Simulation summary

- Ti5Ru6Al [Immm]: GGA-PBEsol electronic DOS in a window of about ±0.4 eV centered on the Fermi energy 0.345 states/eV per atom, VRH shear modulus G 115.1 GPa, polycrystalline Young's modulus (Hill) 296.3 GPa, Poisson's ratio (Hill) 0.288, aggregate compressional wave velocity VP 6.681 km/s, polycrystalline transverse sound velocity 3.648 km/s
- Zr2Fe3Co [P63/mmc]: MACE-MPA-0 (machine-learned potential) bulk modulus K 147 GPa